Tetrakis(dimethylamido)molybdenum adsorbed on amorphous TiO2 with 4.1×10¹⁴ OH/cm² (1.46 nm² cell) was studied in transition-state theory on HSE06-D3(BJ)//r2SCAN+rVV10 (remark: not checked against measurements; an electron probably moves on adsorption; one patch of a glass that a learned potential made), where its Arrhenius activation energy of molecular desorption (250 °C) equals 2.31 eV, its log10 of the rate constant of molecular desorption in s⁻¹ (150 °C) equals -5.7, its log10 of the rate constant of molecular desorption in s⁻¹ (250 °C) equals -0.4, its log10 of the rate constant of molecular desorption in s⁻¹ (350 °C) equals 3.1 and its log10 of the rate constant of molecular desorption in s⁻¹ (450 °C) equals 5.7.
the dissociation of adsorbed SiH2Br into adsorbed SiH2 and Br on Si/Ti-terminated C54 TiSi2(131) (a < b < c setting) was studied in rev-vdW-DF2 (remark: not checked against measurements), where its reaction energy (each species adsorbed separately) equals -0.85 eV.
Within ωB97M-V//ωB97X-D3(BJ), the gas-phase dissociative ionization e⁻ + SiMe(NH2) → Si(NH2)⁺ + CH3 + 2 e⁻ (remark: not checked against measurements) is found to have a thermochemical threshold energy at 0 K of 9.81 eV.
Within scalar-relativistic r2SCAN, an isolated pair of neutral Cr and Fe atoms (lowest electronic state found, spin-unrestricted) is found to have an expectation value of S² (0.2 Å apart) of 2.00, an expectation value of S² (0.25 Å apart) of 0.55, an expectation value of S² (0.3 Å apart) of 0.39, an expectation value of S² (0.35 Å apart) of 0.00, an expectation value of S² (0.4 Å apart) of 0.00 and an expectation value of S² (0.45 Å apart) of 2.01.
Within ωB97M-V//ωB97X-D3(BJ), the gas-phase dissociation Zn(OSiMe3)⁻ → Zn + OSiMe3⁻ (remark: not checked against measurements) is found to have a dissociation energy at 0 K of 1.01 eV.
Within RPBE-D3//r2SCAN+rVV10, atomic F adsorbed on fluorinated monoclinic ZrO2(001), with 7.5 bridging F per nm² (coverage 0.93 per nm²) (remark: not checked against measurements) is found to have an adsorption energy (negative if bound) of -1.92 eV and an adsorption energy (against half a free F2 molecule) of -0.94 eV.
Within PBEsol ΔSCF on r2SCAN+rVV10 geometries, a surface Mo atom (bonded to 10 Mo, and to Cl of the adsorbate; level with the adsorbate-free surface's top heavy atom; one of 8 alike) beside reacted MoOCl4 (split into ClMoO (on Mo) and 3 × Cl (on Mo)) on bare Mo(110) (coverage 0.89 per nm²) (remark: its lab check passed, but had no case like this; other products may be lower) is found to have a core-level Mo 3d5/2 binding energy (from the Fermi level, calibrated to one measured line) of 227.72 eV and a core-level Mo 3d5/2 binding-energy shift (relative to the substrate's own line) of -0.17 eV.
Within HSE06, vanadium (V, which isn't a vacancy) on Si's site in 4H-SiC (P63mc) (on the 2a site with 4 C neighbours at a mean 1.88 Å) is found to have a distance from the V atom to its nearest neighbour, C (charge +1) of 1.91 Å, a displacement of the V atom from the lattice site (charge +1) of 0.03 Å, a distance from the V atom to its nearest neighbour, C (charge 0) of 1.95 Å and a displacement of the V atom from the lattice site (charge 0) of 0.05 Å.